{"compound": "NiNbTe₅", "space_group": "Cmcm", "system": "two-dimensional crystal, layer count 2", "method": "r2SCAN+D3(BJ)", "remark": "doubtful", "N(E) within ~0.2 eV of EF [states/eV per atom]": 0.248}
{"compound": "Al₇P₄As₂Sb", "space_group": "R3m", "system": "neutral As on the Al site (As_{Al}) (site 7 of 7), supercell of 56 atoms", "method": "DFT (r2SCAN)", "theoretical energy of the lowest unoccupied state relative to the highest occupied state [eV]": 0.199}